Calculated properties

Ba2MnIn2O6 (R-3m) was studied in r2SCAN+rVV10, where its energy of formation equals -2.04 eV per atom. MnIrCoPb (F-43m) was studied in optB88-vdW, where its energy of formation equals 0.26 eV per atom.